Rb2CdHfSe4 (space group P-6m2) (+0.75% biaxial strain in the (0001) plane) was studied in rev-vdW-DF2, where its average volume per atom equals 34.7 A^3/atom.
Within SevenNet-l3i5 (machine-learned potential), MoSi2-type Hf2Cu (space group I4/mmm) (-1.6% biaxial strain in the (001) plane) (remark: without LO-TO splitting) is found to have an ω<sub>max</sub>(Γ) of 158 cm⁻¹.
Within r2SCAN, Ni<sub>6</sub>Pd<sub>3</sub>Fe<sub>2</sub>Mn (space group Pmm2, no. 25) is found to have a DOS near E<sub>F</sub> (about ±0.4 eV) of 0.557 states/eV per atom, a spin polarization near E<sub>F</sub> of -46.32 % and a maximum atom-resolved spin moment of 3.809 Bohr magnetons.
TiSnS<sub>4</sub> (space group P2/m, no. 10) was studied in PBE+D3(BJ), where its average volume per atom equals 20.5 A^3/atom.
Within r2SCAN+rVV10, GaAl<sub>3</sub>Sb<sub>2</sub>As<sub>2</sub> (space group Fmm2, no. 42) is found to have a directional harmonic mean hole mass ⟨1/m<sub>h</sub>*⟩⁻¹ of 0.170 m_0.
Within PBEsol, In<sub>2</sub>AuLiSe<sub>4</sub> (space group I-4, no. 82) is found to have a formation energy from the elements of -0.54 eV/atom.
CoMo<sub>3</sub> (space group Pm-3n, no. 223) was studied in r2SCAN, where its DOS near E<sub>F</sub> (about ±0.2 eV) equals 0.864 states/eV per atom, its spin polarization near E<sub>F</sub> equals -18.03 % and its maximum atom-resolved spin moment equals 1.740 Bohr magnetons.
Bi<sub>5</sub>SbAs<sub>6</sub> (space group Cm, no. 8) was studied in LDA, where its DOS near E<sub>F</sub> (about ±0.4 eV) equals 0.201 states/eV per atom.
Within PBEsol, AlInAsSb (space group P3m1, no. 156) (biaxially strained by +1.5% in the (10-10) plane, cell otherwise fixed) (remark: without LO-TO splitting) is found to have an ω<sub>max</sub>(Γ) of 327 cm⁻¹.
ZnScGe (space group P-62m, no. 189) was studied in LDA, where its formation energy from the elements equals -0.59 eV/atom.
W2S3Se (space group P3m1) was studied in LDA, where its theoretical direct band gap equals 1.385 eV.
SnSi4CGe4 (space group R3m) was studied in LDA, where its a-axis lattice constant equals 3.809 Å, its c-axis lattice parameter equals 47.35 Å, its mass density equals 4.468 g/cm3, its ⟨d<sub>NN</sub>⟩ equals 2.265 Å, its shortest C nearest-neighbour distance equals 1.888 Å and its longest C bond length in the first coordination shell equals 1.888 Å.